Calculated properties

When Se-doped 2H-MoS2 (P63/mmc) with 2.08% of S sites substituted (7.7×10²⁰ cm⁻³) (non-SOC calculation, bulk layered phase, ordered array of charge-neutral dopants, undoped lattice constants from r2SCAN+rVV10) is calculated with HSE06 on r2SCAN+rVV10 geometries (remark: not checked against measurements), the dopant scattering potential for electrons (rms matrix element times cell volume, between states 1.32 Å⁻¹ apart and 0.00 eV from the band edge) is 22 eV Å³.